Compound, Symmetry, Case, Theory, Result
B₄SbAsP₂, #6, shear strain of +4.5% between the [010] and [001] directions, DFT-PBEsol, strain energy 8.677 meV per atom; shear stress σs 4.591 GPa
Ca₂ZnNSb, #11, "biaxial ε∥ = +1%, (100) plane", PET-OMAD-S (machine-learned potential), strain energy 1.366 meV per atom; mean in-plane normal stress in the tension-positive convention 1.011 GPa
La₆TiNbBi₁₀, #162, "biaxial ε∥ = +0.5%, (0001) plane", PET-OMAD-S (machine-learned potential), strain energy 0.464 meV per atom; mean in-plane normal stress in the tension-positive convention 0.507 GPa
HfTiRh6, P4/mmm, +2.4% biaxial strain in the (001) plane, PET-MAD-S 1.6 (machine-learned potential), strain energy 15.36 meV per atom; mean in-plane normal stress in the tension-positive convention 6.762 GPa
Rh₃Co, #221, uniaxial [110] strain of -0.75%, SevenNet-l3i5 (machine-learned potential), "strain energy 0.694 meV per atom; σ (uniaxial, tension positive) -2.257 GPa"
HfZrTi₂Si₈, #6, "biaxial ε∥ = +0.8%, (100) plane", SevenNet-l3i5 (machine-learned potential), strain energy 1.190 meV per atom; mean in-plane normal stress in the tension-positive convention 1.528 GPa
tetragonal strontium tungsten oxide, -, "+3% uniaxial deformation along [110], cell otherwise fixed", optB88-vdW, "strain energy 5.347 meV per atom; σ (uniaxial, tension positive) 3.605 GPa"
h-BN, P63/mmc, -1.2% uniaxial strain along [1-100], DFT (LDA), "strain energy 3.493 meV per atom; σ (uniaxial, tension positive) -10.51 GPa"
MnCo4Ga3, Pmmm, +1.6% biaxial strain in the (100) plane, PET-OMat-S (machine-learned potential), strain energy 3.282 meV per atom; mean in-plane normal stress in the tension-positive convention 2.766 GPa
CaPt₂GaPb, #129, "biaxial ε∥ = -2.4%, (001) plane", PET-MAD-S 1.6 (machine-learned potential), strain energy 4.190 meV per atom; mean in-plane normal stress in the tension-positive convention -1.519 GPa
BaCu₂O₂, #141, uniaxial [100] strain of +1%, SevenNet-0 (machine-learned potential), "strain energy 0.380 meV per atom; σ (uniaxial, tension positive) 0.701 GPa"
Cr₃WTi₂C₆, #12, uniaxial [010] strain of -3%, PET-OMat-S (machine-learned potential), "strain energy 10.64 meV per atom; σ (uniaxial, tension positive) -12.18 GPa"
cinnabar (HgS), P3221, "+1.5% biaxial strain in the (11-20) plane, other dimensions held", DFT (LDA), strain energy 3.966 meV per atom; mean in-plane normal stress in the tension-positive convention 1.922 GPa
Ag3Cu5, P2/m, -1.5% biaxial strain in the (001) plane, DFT-PBEsol, strain energy 2.076 meV per atom; mean in-plane normal stress in the tension-positive convention -1.500 GPa
Nb₆Cr₅Ni, #71, uniaxial [001] strain of -3.6%, MACE-MPA-0 (machine-learned potential), "strain energy 7.355 meV per atom; σ (uniaxial, tension positive) -4.466 GPa"
Ag₂CdGeTe₄, #121, uniaxial [100] strain of -1.5%, PET-OMAD-S (machine-learned potential), "strain energy 0.594 meV per atom; σ (uniaxial, tension positive) -0.397 GPa"
La₂YScO₆, #187, "-3% uniaxial deformation along [0001], cell otherwise fixed", DFT-PBEsol, "strain energy 19.32 meV per atom; σ (uniaxial, tension positive) -10.67 GPa"
Zr₂NiS₄, #8, "-4.5% uniaxial deformation along [010], cell otherwise fixed", SevenNet-0 (machine-learned potential), "strain energy 15.38 meV per atom; σ (uniaxial, tension positive) -5.723 GPa"
nickel monogermanide, #198, uniaxial [111] strain of -2%, PET-MAD-S 1.6 (machine-learned potential), "strain energy 1.635 meV per atom; σ (uniaxial, tension positive) -1.934 GPa"
Na2Al2As3, P21/c, +1.2% biaxial strain in the (010) plane, DFT (r2SCAN), strain energy 1.618 meV per atom; mean in-plane normal stress in the tension-positive convention 0.927 GPa
B11 TiAu, -, "biaxial ε∥ = +3%, (110) plane", PET-OMAD-S (machine-learned potential), strain energy 24.75 meV per atom; mean in-plane normal stress in the tension-positive convention 7.491 GPa
Mn₅Fe₂Co₃, #123, "biaxial ε∥ = +1%, (100) plane", SevenNet-l3i5 (machine-learned potential), strain energy -0.706 meV per atom; mean in-plane normal stress in the tension-positive convention -1.037 GPa
Sr₂CaMgCl₈, #65, "biaxial ε∥ = +1%, (100) plane", DFT (r2SCAN), strain energy 0.995 meV per atom; mean in-plane normal stress in the tension-positive convention 0.705 GPa
Au₆InSb, #25, uniaxial [100] strain of -3%, DFT-PBEsol, "strain energy 2.392 meV per atom; σ (uniaxial, tension positive) -1.192 GPa"